Computed values

Ni_2/α-cristobalite SiO₂(101), F coverage 4.9 per nm², lowest total energy among the structures sampled, no cluster-surface reaction by r2SCAN+rVV10 (remark: this method missed its lab check; rests on an intact structure that is metastable against reacting with the surface; the flat form isn't level) → energy per atom relative to the bulk metal 3.28 eV, binding energy per atom against free atoms (positive if bound) 1.57 eV
gas-phase dissociative ionization e⁻ + SnMe2(iPr) → SnMe2⁺ + iPr + 2 e⁻ by PBE0-D3(BJ)//ωB97X-D3(BJ) (remark: not checked against measurements) → thermochemical threshold energy at 0 K 8.88 eV
cobalt disilicide (No. 225), C1 (fluorite) structure, hydrostatic pressure held at 8 GPa, pulled along [100] with the remaining stresses relaxed to that hydrostatic state, stress and strain zeroed after pressurization by RPBE → true tensile stress (at 1% tensile strain) 1.29 GPa, true tensile stress (at 2.5% tensile strain) 3.00 GPa, true tensile stress (at 5% tensile strain) 5.60 GPa, true tensile stress (at 7.5% tensile strain) 8.07 GPa, true tensile stress (at 10% tensile strain) 10.3 GPa, true tensile stress (at 12.5% tensile strain) 12.4 GPa
glassy InGaZnO₄, Ga atom (bonded to 4 O; 3.38 Å from the defect) at interstitial H (charge -1; as a hydroxyl; nearest metals Zn at 2.4 Å, Zn at 2.6 Å, In at 2.8 Å, In at 2.8 Å and In at 2.9 Å) by DFT (r2SCAN) (remark: such values missed their lab check; a learned potential made the glass; it may ionize in a larger cell; metals trap two of the electrons, and in HSE06 such forms are almost never as stable as charge +1) → quadrupole coupling C_Q of ⁷¹Ga 10.7 MHz, field-gradient asymmetry η 0.50
the gas-phase dissociative electron attachment e⁻ + i-Si4H10 → SiH(SiH3)2⁻ + SiH3 by r2SCAN-D4//ωB97X-D3(BJ) (remark: not checked against measurements) → thermochemical threshold energy at 0 K 0.86 eV
reaction H₂O + SiH(OH)(SiH₃)(OSiH₃) → Si(OH)₂(SiH₃)(OSiH₃) + H₂ in aqueous solution, purely implicit solvation in pure water, undissociated molecules at 1 M by DLPNO-CCSD(T)/CBS//B3LYP-D4 plus ωB97M-V/SMD solvation (remark: checked against only a few measurements) → Gibbs energy of reaction at 25 °C -90.9 kJ/mol
a-InGaZnO (In:Ga:Zn = 4:2:3), O atom (bonded to 1 In and 2 Zn; to 1 In, 1 Ga and 2 Zn without the defect; 3.91 Å from the defect) at interstitial H (charge -1; as H on metal; nearest metals Zn at 1.7 Å, In at 2.0 Å, Zn at 2.4 Å, Ga at 3.2 Å and In at 3.2 Å) by HSE06 on r2SCAN geometries (remark: such values missed their lab check; a learned potential made the glass; usually not the lowest form at this charge) → quadrupole coupling C_Q of ¹⁷O 4.62 MHz
gas-phase BiCl homolysis to Bi and Cl by B2GP-PLYP-D3(BJ)//ωB97X-D3(BJ) (remark: not checked against measurements) → bond dissociation energy at 0 K 3.06 eV